Calculated properties

Stillinger-Weber (force field) gives Zn6S2SeTe3 in P3m1 a bulk modulus of 89 GPa.
TM predicts that BaPbUCoO6 in I-4m2 has a magnetization M of 0.10 Bohr magnetons per atom.
AM05 gives Au6Sn5 in C2/c (+1.5% biaxial strain in the (001) plane) a density of states within about 0.4 eV of the Fermi energy of 0.383 states/eV per atom.
rVV10 gives C8H7BrO2 in P-1 (at 8 GPa) a conduction-band effective mass of 3.32 m0.
hybrid DFT (HSE06) predicts that ScPtCuSn in F-43m (on the lattice of ScPtCuGa) has a density of states within about 0.2 eV of the Fermi energy of 0.191 states/eV per atom and an avg. Fermi velocity vF of 5.449 10⁵ m/s.
vdW-DF-cx gives Cs2AgCuBr6 in I4/mmm (+1% biaxial strain in the (001) plane) an atomic volume of 30.3 A^3/atom.
PET-OMAD-S (machine-learned potential) gives LuPd3Au in P-1 an atomic volume of 16.6 A^3/atom.
DFT-PBEsol gives Co4PdFe in Pmm2 (remark: doubtful) a magnetocrystalline anisotropy energy (positive for an easy axis) of 0.006 meV atom⁻¹ and a K_MCA (> 0 for an easy axis) of 0.091 MJ/m³.
DFT (r2SCAN) gives CoNiSi in P63/mmc a ρ_calc of 7.678 g/cm3, a ⟨dNN⟩ of 2.300 Å, an a-axis length of 3.864 Å, a lattice parameter c of 4.875 Å and an average distance from the Ni site to its 14 nearest neighbors of 2.527 Å.
PBEsol+SOC predicts that CsK2RhO2 in I4/mmm has a largest on-site spin moment of 1.298 μ_B and a maximum absolute local orbital moment of 0.023 μ_B.
GLLB-SC predicts that Bi2InO4F in C2/m (+1.6% biaxial strain in the (001) plane, other dimensions held) has a computed lowest direct band-gap energy E_dir of 4.025 eV.
HISS gives SrPtH4 in Immm (+3.38% shear strain between [001] and [100]) a computed lowest direct band-gap energy E_dir of 3.313 eV, a directional harmonic mean hole mass ⟨1/mh*⟩⁻¹ of 0.573 m0, an E_strain of 0.504 meV atom⁻¹ and a shear stress τ of 0.389 GPa.
DFT (r2SCAN) predicts that CuB2SiO6 in R-3 has an E_form of -2.25 eV/atom.
hybrid DFT (HSE06) gives LuNbO4 in I41/amd a ρ_calc of 6.496 g/cm3, a ⟨dNN⟩ of 1.900 Å, an a-axis length of 7.166 Å, a lattice parameter c of 6.609 Å and an average distance from the Nb site to its 4 nearest neighbors of 1.831 Å.
PET-OMAD-S (machine-learned potential) predicts that Pb2Sn2MgCdTe6 in C2 has an E_form of -0.39 eV/atom.
TASK gives Zn8S5Se2Te in P3m1 (+1.5% biaxial strain in the (0001) plane) an absorption edge at α = 10 μm⁻¹ of 4.272 eV, a reflectance at 589 nm of 16.06 %, a refractive index n (λ = 589 nm) of 2.338, an imaginary part of the refractive index at 589 nm of 0.006, a refractive index n (λ = 193 nm) of 2.902 and an imaginary part of the refractive index at 193 nm of 1.368.
MS2 predicts that Ba2CuO2F2 in I4/mmm has a density of states within about 0.2 eV of the Fermi energy of 0.105 states/eV per atom.
PBEsol+U predicts that NiCo2HfO6 in R3 (remark: doubtful: the run may have ended in a false, metastable or unconverged electronic or spin state) has a magnetization M of 0.20 Bohr magnetons per atom.
rSCAN gives Sn5Ge2Pb3 in R3m (remark: doubtful: it includes the strain energy of another functional's geometry) an E_form of 0.17 eV/atom.
rev-vdW-DF2 predicts that Ag3Pd3InSb in Imm2 (+2.4% biaxial strain in the (010) plane) has a density of states within about 0.2 eV of the Fermi energy of 0.382 states/eV per atom.
DFT-PBEsol gives Ti2InTe4 in P2/m a bulk modulus of 31 GPa.
WC gives MgCdZn4O6 in P3 (remark: doubtful: it includes the strain energy of another functional's geometry) an E_form of -1.58 eV/atom.
hybrid DFT (HSE06) predicts that Ca2ZnNSb in P21/m (-1% biaxial strain in the (100) plane) has a longest Sb–X distance (X = first-shell neighbor) of 2.568 Å and a perpendicular strain ε⊥ along the (100) normal of 0.655 %.
DFT (r2SCAN) gives Pb4SSe2Te in P4mm a conduction-band effective mass of 0.64 m0.
PET-OMat-S (machine-learned potential) gives Ga6AsP5 in C222 (+1.6% uniaxial strain along [010]) an E_strain of 1.436 meV atom⁻¹ and a stress along the uniaxial loading direction (positive for tension) of 1.391 GPa.
SevenNet-0 (machine-learned potential) predicts that IrMo7 in Fm-3m has an elastic stiffness coefficient c11 of 166.6 GPa, an elastic stiffness coefficient c12 of 227.0 GPa and an elastic stiffness coefficient c44 of -13.46 GPa.
MN15 predicts that C6H12N2Te4 in P-1 has an absorption edge at α = 10 μm⁻¹ of 3.014 eV, a reflectance at 589 nm of 16.71 %, a refractive index n (λ = 589 nm) of 2.383, an imaginary part of the refractive index at 589 nm of 0.000, a refractive index n (λ = 193 nm) of 2.354 and an imaginary part of the refractive index at 193 nm of 0.721.
hybrid DFT (HSE06) gives CdSnZn2Te4 in I-4 a conduction-band effective mass of 0.22 m0.
optB88-vdW predicts that monoclinic niobium(IV) telluride in C2/m has a density of states within about 0.4 eV of the Fermi energy of 0.436 states/eV per atom.
DFT (r2SCAN) gives K3TeO3F3 in R3 an atomic volume of 17.1 A^3/atom.
DFT (r2SCAN) predicts that Pb2S3 in R-3 has a computed lowest direct band-gap energy E_dir of 0.539 eV.
SG4 predicts that Hg2Be4Se3Te3 in P3m1 has an E_form of -0.28 eV/atom.